Computed values

formula & case & functional & remark & adsorbate Al–N bond length [Å] & longest C-N bond length in the adsorbate [Å] \\
\hline
Al(dmap)(CH3) adsorbed on Al-terminated NiAl(100) & dmap: 1-dimethylamino-2-propoxide & rev-vdW-DF2 & some starts fell apart, so it may be short-lived & 2.11 & 1.49 \\
Al(iPr-amd)(CH3) adsorbed on Al/Cu-terminated η2-CuAl(001) (axes b < c < a) & iPr-amd: N,N'-diisopropylacetamidinate & rev-vdW-DF2 & - & 1.97 & 1.57 \\